Simulation summary

Q: What does PBE+D3(BJ) give for hexagonal NbW2MoS8 (space group P-6m2, hexagonal)?
A: The calculated E_g is 0.00 eV.

Task: estimate the DFT-PBE result for monoclinic PtNi3SiGe3 (space group Pm, monoclinic) (-1.6% (001) biaxial strain).
Answer: calculated E_g 0.00 eV

Task: estimate the HSE03 result for an atomically thin sheet of Sc2Se2Te (-1.5% in-plane biaxial strain).
Answer: calculated E_g 0.87 eV

Task: estimate the DFT-PBEsol result for hexagonal PdZn3 (space group P-6m2, hexagonal) (at the lattice parameters of PdAg3).
Answer: calculated E_g 0.00 eV

Q: What does DFT-r2SCAN give for orthorhombic ordered CdS0.25Te0.75 (space group Pmm2, orthorhombic)?
A: The calculated E_g is 0.93 eV.

Task: estimate the DFT-PBE result for tetragonal ZrTaCoSi2 (space group I-4m2, tetragonal) ((001)-plane biaxial strain: -3%, cell clamped out of plane).
Answer: calculated E_g 0.00 eV

Task: estimate the PBE0 result for cubic CsBr (space group Pm-3m, cubic) (at the lattice parameters of TlBr).
Answer: calculated E_g 7.26 eV
When unstrained CsBr (CsCl type, Pm-3m) is measured, the band gap is 7.3 eV (mostly low-temperature values).

Q: What does DFT-r2SCAN give for TlInP2 (space group R3m) (-2% biaxial strain in the (11-20) plane) (remark: doubtful: the gap is so narrow that the bands may be crossed or inverted)?
A: The calculated E_g is 0.05 eV.